Simulation summary

[r2SCAN ΔSCF on r2SCAN+rVV10 geometries] clean Cu(111) surface, C atom (bonded to 3 H and C) of intact adsorbed MeCHO, θ = 1.14 nm⁻² (remark: the hole is probably overscreened in this small cell; a charge-transfer final state, so the main line may lie higher): binding energy of the C 1s photoemission line (zero at the Fermi level, calibrated using one measured line) = 286.03 eV
[vdW-DF2] (benzene)(1,3-cyclohexadiene)ruthenium adsorbed on bare RuAl(110), coverage 1.00 per nm², reacted: split into RuC12H13 (on Al and Ru) and H (on Ru), 3 Ru-C and 1 C-H bonds opened (remark: the same calculation in r2SCAN+rVV10 missed its lab check; other products may be lower): reactive adsorption energy from the gas (negative if exothermic) = -1.10 eV
[r2SCAN+rVV10] bare amorphous Al2O3, reaction MoCl5 → MoCl4* + Cl* at a full inhibitor layer of (dimethylamino)trimethylsilane (bound by SiMe3(NMe2) → SiC4H12N* + CH3*; 0.9 per nm²), 1.11 nm² cell (remark: an unconfirmed saddle; one patch of a glass that a learned potential made): QTAIM charge of the reacting O atom at the transition state = -1.65 e, QTAIM charge of the reacting Al atom at the transition state = 2.56 e, QTAIM charge of the reacting Mo atom at the transition state = 2.19 e, QTAIM charge of the reacting Cl atom at the transition state = -0.47 e
[DFT-r2SCAN] diamond (C), Zn_{C} center, defect charge of -2: off-centre shift of zinc relative to the lattice site = 0.00 Å
[ωB97M-V//ωB97X-D3(BJ)] O atom elimination from TaOBr2 upon gas-phase electron capture to leave the TaBr2⁻ anion (remark: not checked against measurements; a ground state's spin is unsure): thermodynamic threshold (T = 0 K) = 6.17 eV
[DFT-r2SCAN] a-In–Ga–Zn–O with cation ratio In:Ga:Zn = 2:1:1, In atom (with a share of the trapped electrons; neighbours O at 2.12, 2.19, 2.26 and 2.32 Å; nearest metal Ga at 2.67 Å; 1.79 Å from the defect) at an O vacancy (charge 0; the missing O was bonded to 3 In and 1 Ga; nearest metals In at 1.8 Å, Ga at 1.9 Å, In at 2.6 Å, In at 3.4 Å and In at 3.6 Å) (remark: such values missed their lab check, which had only other elements; a learned potential made the glass): ¹¹⁵In C_Q = 313 MHz, quadrupole asymmetry parameter η = 0.68
[ωB97M(2)//PBE0-D3(BJ)] gas-phase reaction Ru(tBu-amd)2(CO)2 + H2 → RuH(tBu-amd)(CO)2 + HtBu-amd, tBu-amd: N,N'-di-tert-butylacetamidinato (remark: not checked against measurements; oxidative addition wasn't searched): apparent enthalpy barrier of the single step at 298 K, relative to infinitely separated reactants = 149.8 kJ mol⁻¹
[CCSD(T)//ωB97X-D3(BJ)] electron-induced breakup of a free Sn(SH) molecule into atomic tin, the SH⁺ cation and 2 outgoing electrons (remark: not checked against measurements; an atom's spin-orbit lowering may be too small): thermodynamic threshold (T = 0 K) = 13.28 eV
[r2SCAN with semicore states] amorphous Ga-Zn oxide (Ga:Zn = 2:1), Zn atom (bonded to 6 O at 2.05 to 2.33 Å), defect-free, quenched sample 1 (remark: such values missed their lab check; a learned potential made the glass): ⁶⁷Zn quadrupole coupling C_Q (eQV_zz/h) = -18.5 MHz
[DD-PBE0] diffusion of the O vacancy along the (001) twin boundary in monoclinic HfO2, with charge +2 (remark: not checked against measurements; no finite-size charge correction): migration energy barrier in the [100] direction = 1.30 eV, migration energy barrier in the [010] direction = 1.27 eV, excess migration barrier over bulk for the easiest direction = 0.43 eV
[PBEsol on HSE06 geometries] model structure 2 for the SiO2-on-Si(001) system, interstitial H (charge -1; 2.5 Å into the Si from the interface; nearest its centre are H at 0.0 Å, Si at 1.6 Å and O at 2.3 Å) in a stack (remark: atoms' shifts narrowly missed their lab check; one small model of the interface): defect-induced initial-state Si 2p core-level shift for one atom 1.6 Å from the defect center = -0.86 eV, defect-induced initial-state O 1s core-level shift for one atom 2.3 Å from the defect center = -0.80 eV, defect-induced initial-state O 1s core-level shift for one atom 2.4 Å from the defect center = -0.33 eV, initial-state ΔBE(Si 2p) due to the defect (single atom, lower ΔBE of 2 site types 2.6 Å from defect center) = -0.67 eV, initial-state contribution to the defect-induced Si 2p binding-energy shift ΔE_B of an individual atom 2.6 Å from the defect center (algebraically higher of 2 distinct shifts at that distance) = -0.22 eV, initial-state ΔBE(Si 2p) due to the defect (single atom, lower ΔBE of 2 site types 2.8 Å from defect center) = -0.54 eV
[HSE06 on r2SCAN+rVV10 geometries] unsupported (110) slab of rutile TiO2 (space group P42/mnm) containing 4 cation layers, 2×1 cell, with 1 × (O replaced by 2 F) on each face per 38 Å² cell (remark: not checked against measurements): surface energy per unit area (mean of both faces, relative to the crystal and free HF and H2O at 0 K) = -0.08 J m⁻², formation energy of the F-substituted slab from the clean slab and HF with loss of H2O, per O replaced by 2 F (negative if favourable) = -1.341 eV, absolute vacuum-level difference between the two surfaces = 0.00 eV, IP − IP_bare (each from the bulk valence band edge and averaged over both faces) = 0.64 eV
[ωB97M-V//PBE0-D3(BJ)] gas-phase reaction InH2(OMe) → InH + MeOH (remark: not checked against measurements): ΔrH(298 K) = 41.6 kJ mol⁻¹, reaction free energy at 298 K and 1 bar = 3 kJ mol⁻¹, reaction free energy at 500 K and 1 bar = -23 kJ mol⁻¹, reaction free energy at 700 K and 1 bar = -48 kJ mol⁻¹
[PBE0-D3(BJ)//ωB97X-D3(BJ)] gas-phase dissociative ionization e⁻ + La(tBu)Cl2 → LaCl2⁺ + tBu + 2 e⁻ (remark: not checked against measurements): thermodynamic threshold (T = 0 K) = 8.33 eV
[ωB97M-V//PBE0-D3(BJ)] the gas-phase reaction MoO2F2 + H2 → MoO2HF + HF (remark: not checked against measurements): apparent enthalpy barrier of the single step at 298 K, relative to infinitely separated reactants = 159.2 kJ mol⁻¹, G_TS − ΣG(separated reactants) at 298 K and 1 bar, one step = 193 kJ mol⁻¹, G_TS − ΣG(separated reactants) at 500 K and 1 bar, one step = 217 kJ mol⁻¹, G_TS − ΣG(separated reactants) at 700 K and 1 bar, one step = 242 kJ mol⁻¹
[r2SCAN-D4/SMD//B3LYP-D4] aqueous Si(OSiH3)2(OH)-OSiH3 + H2SO4 reaction (Si–O cleavage, SiO2 cluster model), with 3 extra water molecules treated explicitly, 1 mol L⁻¹ preassembled etchant, via an associative pathway (remark: this method missed its lab check; in ωB97M-V/SMD it lies below a neighboring minimum, so is no barrier from that side): ΔG_TS2 relative to the free reactants (Si-O breaking, T = 25 °C) = 68.8 kJ mol⁻¹